First-principles data

Task: estimate the RPBE result for Ba2LaRuO6 [#12] (at 5 GPa) (remark: doubtful: it includes the strain energy of another functional's geometry).
Answer: enthalpy relative to the R-3 structure 0.040 meV/atom

Q: What does DFT-LDA give for diamond-cubic Ge (at 2.5 GPa)?
A: The enthalpy relative to the R-3 structure is -101.1 meV/atom.